Simulation summary

Crystal; Space group; System; Method; Remark; Result
HfC; P63mc; -; HSEsol; -; computed E_gap (HOMO-LUMO) 0.095 eV
tetragonal aluminium thiophosphate; I-4; Ge atom occupying a P lattice site, 20% Ge substitution; r2SCAN0; -; computed E_gap (HOMO-LUMO) 0.000 eV
trigonal HfSnS2Se2; P3m1; Ga atom occupying a Sn lattice site, sublattice concentration 1/4; HSE06; -; computed E_gap (HOMO-LUMO) 0.000 eV
hexagonal ordered In0.5Ga0.5Se; P63mc; Br atom occupying a Se lattice site (next to 3 Ga), doped with 25% bromine and biaxially strained by -1.5% in the (0001) plane; LDA; -; computed E_gap (HOMO-LUMO) 0.000 eV
monoclinic Al6PAs2Sb3; Pm; neutral vacant As site (site 1 of 2), 48-atom supercell; optB86b-vdW; -; computed E_gap (HOMO-LUMO) 0.000 eV
monoclinic Cs6InAs3; P21/m; Hg atom occupying an In lattice site, sublattice concentration 1/4; HSE06; -; "computed E_gap (HOMO-LUMO) 0.587 eV; net spin magnetic moment per cell 1 μ_B; largest single-site spin moment (m_max) 0.164 μ_B"
In3GaSe3S; P3m1; Cd substituting for In (next to 1 In and 3 S), 16.7% Cd; PBE+D3(BJ); -; computed E_gap (HOMO-LUMO) 0.000 eV
orthorhombic ordered Ge0.375Si0.625; Amm2; neutral vacant Si site (next to 4 Si), +4.5% biaxial strain in the (001) plane, 32-atom supercell; MS2; doubtful: the moment doesn't fit the electron count, so bands are partly filled on this k-mesh; computed E_gap (HOMO-LUMO) 0.000 eV
Ge4SSeTe2; Pm; neutral Se-on-Te antisite (site 1 of 2), under -1.5% of biaxial strain in the (010) plane (on the ordered crystal's own axes), 32-atom cell; PBEsol; -; computed E_gap (HOMO-LUMO) 0.161 eV
CeOS; P3m1; neutral S vacancy (site 3 of 3), 36-atom cell; PBE0; -; "computed E_gap (HOMO-LUMO) 0.000 eV; net spin magnetic moment per cell 2 μ_B; largest single-site spin moment (m_max) 0.611 μ_B"
trigonal CdMn3Se4; P3m1; Bi atom occupying a Se lattice site (site 4 of 4), doped with 25% bismuth and biaxially strained by +2.4% in the (0001) plane; SCAN; -; computed E_gap (HOMO-LUMO) 0.000 eV
hexagonal ordered In0.5Ga0.5Te; P-6m2; Pb atom occupying a Ga lattice site, 12.5% Pb substitution; PBE+D3(BJ); doubtful: the moment doesn't fit the electron count, so bands are partly filled on this k-mesh; computed E_gap (HOMO-LUMO) 0.000 eV
trigonal SnSi2; P-3m1; B atom occupying a Si lattice site (next to 1 Si and 3 Sn), sublattice concentration 1/16; revPBE; -; computed E_gap (HOMO-LUMO) 0.000 eV
ordered W0.5Mo0.5O2; -; Ru atom occupying a Mo lattice site in a sheet, sublattice concentration 1/6; r²SCAN; -; computed E_gap (HOMO-LUMO) 0.432 eV
tetragonal B2NAs; P-4m2; S atom occupying an As lattice site, 25% S substitution; revPBE; -; computed E_gap (HOMO-LUMO) 0.000 eV
hexagonal boron monophosphide; P63/mmc; -; LDA; -; computed E_gap (HOMO-LUMO) 0.000 eV
monoclinic Ge11Si3; Cm; Al atom occupying a Si lattice site (site 2 of 3), sublattice concentration 1/9; GFN1-xTB (tight binding); -; computed E_gap (HOMO-LUMO) 0.000 eV
InSbTe3; -; 2D slab; r²SCAN; -; computed E_gap (HOMO-LUMO) 0.051 eV
trigonal In2Ga2Se3Te; P3m1; ε_biaxial = -3%, strain plane (0001) in the ordered-cell basis; PBEsol+D3(BJ); -; computed E_gap (HOMO-LUMO) 0.000 eV
trigonal Ge11Si; P3m1; neutral vacant Ge site (site 5 of 11), 48-atom supercell; r²SCAN; -; computed E_gap (HOMO-LUMO) 0.000 eV
orthorhombic CuInPI; I212121; Ni atom occupying a Cu lattice site, sublattice concentration 1/8; PBE; -; computed E_gap (HOMO-LUMO) 0.000 eV
InGa3Se2S2; P3m1; Pb substituting for Ga (next to 1 In and 3 Se), 1 in 12; LDA; doubtful: the moment doesn't fit the electron count, so bands are partly filled on this k-mesh; computed E_gap (HOMO-LUMO) 0.000 eV
orthorhombic BaPbZr2O6; Amm2; neutral vacant O site (site 3 of 4), 30-atom supercell; HSE06@PBE; -; computed E_gap (HOMO-LUMO) 2.587 eV
CdHg3Zn2Te6; P3m1; neutral Zn vacancy (site 2 of 2), 36-atom cell; PBEsol; -; computed E_gap (HOMO-LUMO) 0.000 eV
trigonal ordered InAs0.5Sb0.5; P3m1; -; mBJ; -; computed E_gap (HOMO-LUMO) 0.000 eV
WMoSe3Te; P3m1; Sb substituting for Te, 1 in 4; HSEsol; -; computed E_gap (HOMO-LUMO) 0.000 eV
triclinic ordered Ga0.6Al0.4As; P1; neutral vacant As site (site 3 of 5), 30-atom supercell; HSE06; -; computed E_gap (HOMO-LUMO) 0.000 eV
triclinic ordered Sn0.25Si0.25Ge0.5; P1; neutral vacant Sn site (site 3 of 3), 24-atom supercell; LAK; -; computed E_gap (HOMO-LUMO) 0.000 eV
monoclinic In8P3As2Sb3; Pm; Pb atom occupying an In lattice site (next to 2 As, 1 P and 1 Sb), 12.5% Pb substitution; LAK; -; computed E_gap (HOMO-LUMO) 0.000 eV
monoclinic ordered GeS0.5Se0.5; Cm; neutral S-on-Se antisite, 36-atom supercell; HSE06@PBE; doubtful: the step to a band edge, which was taken from another method's bands, may not hold here; computed E_gap (HOMO-LUMO) 0.161 eV
trigonal InGa3Al2P6; P3m1; Si atom occupying a Ga lattice site (site 2 of 3), 16.7% Si substitution; r²SCAN; -; computed E_gap (HOMO-LUMO) 0.000 eV
Cd3S2Se; P3m1; Ga substituting for Cd (next to 3 S and 1 Se), 16.7% Ga; AM05; -; computed E_gap (HOMO-LUMO) 0.000 eV